{"formula": "reaction IrOBr3(g) + e⁻ → IrOBr2⁺(g) + Br(g) + 2e⁻", "xc": "r²SCAN-D4//ωB97X-D3(BJ)", "remark": "not checked against measurements", "thermochemical threshold energy at 0 K [eV]": 11.02}
{"formula": "electron-induced dipolar dissociation of gaseous AlH(NCO) into H⁻ and Al(NCO)⁺", "xc": "r²SCAN-D4//ωB97X-D3(BJ)", "remark": "not checked against measurements", "thermochemical threshold energy at 0 K [eV]": 9.98}
{"formula": "the gas-phase dissociative ionization e⁻ + HfCl(NH2) → HfCl + NH2⁺ + 2 e⁻", "xc": "PBE0-D3(BJ)//ωB97X-D3(BJ)", "remark": "not checked against measurements; the spin-orbit correction may lower a closed shell slightly too much", "thermochemical threshold energy at 0 K [eV]": 15.62}
{"formula": "reaction InCl2(AsH3)(g) + e⁻ → InCl(AsH3)⁺(g) + Cl(g) + 2e⁻", "xc": "r²SCAN-D4//ωB97X-D3(BJ)", "remark": "not checked against measurements", "thermochemical threshold energy at 0 K [eV]": 10.47}
{"formula": "gas-phase ion-pair formation e⁻ + GaMe3(PMe3) → GaMe3⁻ + PMe3⁺ + e⁻", "xc": "ωB97M-V//ωB97X-D3(BJ)", "remark": "not checked against measurements", "thermochemical threshold energy at 0 K [eV]": 8.70}
{"formula": "the gas-phase dissociative ionization e⁻ + InBr3(SMe2) → InBr3⁺ + Me2S + 2 e⁻", "xc": "PBE0-D3(BJ)//ωB97X-D3(BJ)", "remark": "not checked against measurements", "thermochemical threshold energy at 0 K [eV]": 11.15}
{"formula": "ion-pair production in the gas phase (e + Zn(SiH3)2 → Zn(SiH3)⁺ + SiH3⁻ + e)", "xc": "ωB97M-V//ωB97X-D3(BJ)", "remark": "not checked against measurements", "thermochemical threshold energy at 0 K [eV]": 8.23}
{"formula": "gas-phase dissociative ionization e⁻ + SiHMe(OEt)2 → SiHMe(OEt) + OEt⁺ (rearranged) + 2 e⁻", "xc": "PBE0-D3(BJ)//ωB97X-D3(BJ)", "remark": "not checked against measurements", "thermochemical threshold energy at 0 K [eV]": 11.18}
{"formula": "electron-induced dipolar dissociation of gaseous SiHI2 into H⁻ and SiI2⁺", "xc": "ωB97M-V//ωB97X-D3(BJ)", "remark": "not checked against measurements", "thermochemical threshold energy at 0 K [eV]": 10.00}
{"formula": "dissociative attachment process e + SiH2BrI → I⁻ + SiH2Br in the gas phase", "xc": "r²SCAN-D4//ωB97X-D3(BJ)", "remark": "not checked against measurements", "thermochemical threshold energy at 0 K [eV]": 0.02}
{"formula": "gas-phase dissociative electron attachment e⁻ + AlCl2(SMe) → AlCl2⁻ + SMe", "xc": "B2GP-PLYP-D3(BJ)//ωB97X-D3(BJ)", "remark": "not checked against measurements", "thermochemical threshold energy at 0 K [eV]": 1.50}
{"formula": "the gas-phase dissociative electron attachment e⁻ + SnOCl2 → SnOCl + Cl⁻", "xc": "CCSD(T)//ωB97X-D3(BJ)", "remark": "not checked against measurements", "thermochemical threshold energy at 0 K [eV]": -0.58}
{"formula": "gas-phase electron-impact dissociative ionization CF3OCHF2 + e⁻ → H⁺ + CF3OCF2 + 2e⁻", "case": "parent molecule: difluoromethyl trifluoromethyl ether", "xc": "CCSD(T)//ωB97X-D3(BJ)", "thermochemical threshold energy at 0 K [eV]": 18.08}
{"formula": "gas-phase electron-impact dissociative ionization HfHF + e⁻ → H⁺ + HfF + 2e⁻", "xc": "PBE0-D3(BJ)//ωB97X-D3(BJ)", "remark": "not checked against measurements", "thermochemical threshold energy at 0 K [eV]": 16.29}
{"formula": "electron-induced dipolar dissociation of gaseous GaO2 into O⁻ and GaO⁺", "xc": "ωB97M-V//ωB97X-D3(BJ)", "remark": "not checked against measurements; unsure, as CCSD(T) disagrees", "thermochemical threshold energy at 0 K [eV]": 11.28}
{"formula": "the gas-phase ion-pair formation e⁻ + InH(NEtMe) → InH⁻ + NEtMe⁺ (rearranged) + e⁻", "xc": "CCSD(T)//ωB97X-D3(BJ)", "remark": "not checked against measurements", "thermochemical threshold energy at 0 K [eV]": 6.03}